ωB97M-V//r²SCAN+rVV10 run on hydroxylated (101) surface of α-cristobalite SiO2, 4.9 OH nm⁻², all single silanols, reaction O-H* + Mo(NtBu)2(NMe2)2 → O-Mo(NtBu)2(NMe2)* + HNMe2 (first ligand exchange), 1.63 nm² surface cell (remark: not checked against measurements) finished: ΔE_ads before reaction (negative if bound) = -1.21 eV, reaction energy ΔE, separated reactants → separated products = -1.21 eV, overall reaction energy at the best site found, separated reactants to separated products = -1.40 eV, reaction energy ΔE, separated reactants → adsorbed products (before desorption) = -1.76 eV, desorption energy of the volatile product = 0.55 eV